Task: estimate the DFT (PBE) result for hexagonal AlN₆Sc₅ in No. 187 (remark: doubtful: it includes the strain energy of another functional's geometry).
Answer: formation energy -1.66 eV/atom

Task: estimate the PET-MAD-S 1.6 (machine-learned potential) result for rhombohedral C₄HfMoTa₂ in No. 160.
Answer: formation energy -0.65 eV/atom

Task: estimate the DFT (PBEsol) result for cubic perovskite O₃PbSn (initialized in Pm-3m symmetry).
Answer: formation energy -1.46 eV/atom

Task: estimate the PET-OMat-S (machine-learned potential) result for trigonal Au₃PdSn in No. 156.
Answer: formation energy -0.15 eV/atom